[r2SCAN + dilute-defect thermodynamics] Ta2Si in I4/mcm, No. 140, missing Ta atom (remark: this method missed its lab check on diffusion in compounds): effective formation energy at 300 °C in the stoichiometric crystal = 2.74 eV, apparent defect formation energy at 300 °C, 0.2 at.% excess Si = 1.83 eV, apparent defect formation energy at 300 °C, 0.2 at.% excess Ta = 3.95 eV
[DFT-r2SCAN] a-In-Ga-O (cation ratio In:Ga = 1:5), Ga atom (bonded to 4 O; to 5 O without the defect; 2.20 Å from the defect) at an O vacancy (charge +2; the missing O was bonded to 1 In and 3 Ga; nearest metals In at 2.0 Å, Ga at 2.2 Å, Ga at 2.4 Å, Ga at 2.8 Å and Ga at 3.3 Å) (remark: such values missed their lab check; a learned potential made the glass; includes a lasting rearrangement of the glass): ⁷¹Ga QCC (C_Q) = 18.0 MHz, electric field gradient asymmetry parameter = 0.57
[DFT-r2SCAN] interfacial Mg in the Cu(111)/Ti-TiN(111) coincidence interface (Ti-terminated TiN), most stable site, solute coverage 1 atom per 0.66 nm², 4:3 coincidence cell, 30° rotation, TiN strained -2.4% and -2.4% (remark: an idealized interface, with no sites tried inside the TiN): shortest Mg-Cu distance from the solute = 2.54 Å, net Bader charge of the Mg solute = 1.58 e, Hirshfeld-projected local moment on the Mg impurity atom = 0.00 μ_B, V_Vor(Mg solute) = 12.3 Å^3
[RPBE + defect scattering theory] W in Im-3m, No. 229, C in an interstitial position (remark: spin-orbit coupling would change it): dρ_0/dc (c → 0) = 8.09 μΩ cm per at.%
[DFT-PBEsol] Cu self-diffusion along the Σ9 (111)/(-1-15)[1-10] asymmetric tilt grain boundary in fcc Cu (remark: the same calculation in r2SCAN missed its lab check): Cu monovacancy formation energy = 0.83 eV, formation energy of the Cu self-interstitial atom (SIA) = 1.23 eV
[r2SCAN-D4//PBE0-D3(BJ)] gas-phase reaction Ru(allyl)2(cod) + H2 → Ru(allyl)H(cod) + propene, cod: 1,5-cyclooctadiene (remark: not checked against measurements; oxidative addition wasn't searched): H_TS − ΣH(separated reactants) at 298 K, one step = 108.2 kJ mol⁻¹
[RPBE] nickel cluster (n = 2) on a bare TiN(100) substrate, most stable cluster geometry obtained, surface reaction not included (remark: the same calculation in r2SCAN+rVV10 missed its lab check): binding energy per atom relative to isolated adatoms (positive = bound) = 0.52 eV, E_detach (one atom to an isolated adatom) = 1.04 eV, per-atom energy with the bulk metal as zero = 1.42 eV, per-atom atomization energy of the supported cluster, to free atoms and the bare surface = 2.71 eV
[ωB97M-V//ωB97X-D3(BJ)] gaseous GeBrI2⁺, cation of: bromodiiodogermyl radical: spin multiplicity of the lowest electronic state = 1
[r2SCAN+rVV10] isolated Au adatom on Mo(110): shortest distance to an Mo atom at the transition state of the lowest-barrier hop = 2.63 Å, adatom height at the transition state of the easiest hop, relative to the clean surface's outermost atom = 2.20 Å, Bader charge at the saddle point of the lowest-barrier hop = -0.54 e, absolute value of the Hirshfeld-projected spin moment on the adatom, easiest-hop TS = 0.00 μ_B
[DD-PBE0 on HSE06 geometries] beta-Si3N4, vacancy–vacancy defect pair (v_N–v_Si), charge +1, spin 1, on the N site with 3 Si at a mean 1.73 Å, about C1 symmetry, nucleus: Si with 4 N at 1.71 to 1.74 Å, 3.25 Å from the atom with the most spin, mean of 2 alike: Voronoi spin population of the atom = 0.004 electrons
[LAK on r2SCAN geometries] amorphous In-Ga oxide (In:Ga = 1:2), Ga atom (neighbours O at 1.87, 1.90, 1.93, 1.98 and 2.02 Å; nearest metal Ga at 2.86 Å; 4.14 Å from the defect) at an O vacancy (charge +1; the missing O was bonded to 2 Ga; nearest metals Ga at 1.7 Å, Ga at 1.9 Å, Ga at 2.6 Å, In at 3.3 Å and In at 3.6 Å) (remark: a learned potential made the glass; this form is never the stable one in HSE06): s-orbital spin population in the atom's PAW sphere = 0.002 electrons, p-orbital spin population in the atom's PAW sphere = 0.003 electrons, net spin of d character in the atom's projector augmented-wave sphere = 0.002 electrons
[PW6B95-D3(BJ)//ωB97X-D3(BJ)] intermediate formed when MoBr4 undergoes gas-phase ligand exchange with Al(CH3)2Cl to yield MoBr3Cl and Al(CH3)2Br, spin multiplicity 3, containing both old and new bonds (remark: not checked against measurements): ΔH(298 K) relative to separated reactants = -75.4 kJ mol⁻¹
[r2SCAN-D4//ωB97X-D3(BJ)] gas-phase dissociation Zr(NHMe)(OMe)3 → Zr(OMe)3 + NHMe (remark: not checked against measurements): 0 K bond dissociation energy = 3.63 eV
[CCSD(T)//ωB97X-D3(BJ)] the gas-phase dissociative ionization e⁻ + RuO2Br → RuOBr + O⁺ + 2 e⁻ (remark: not checked against measurements; some of this molecule's thresholds have a large triples correction; a ground state's spin is unsure): minimum energy thermochemically required for the reaction at 0 K = 18.76 eV
[r2SCAN+rVV10//rev-vdW-DF2] splitting of chemisorbed AlBrI into adsorbed AlI and a bromine adatom on Al-terminated Al3Ta(110) (remark: this method puts whole depositions too far uphill; the surface itself rearranges): ΔE_r (each adsorbed species calculated separately) = 0.58 eV
[CCSD(T)//PBE0-D3(BJ)] the gas-phase reaction SeH2 + H2O → SeH(OH) + H2 (remark: not checked against measurements): reaction enthalpy change, ΔH_rxn (298 K) = 133.5 kJ mol⁻¹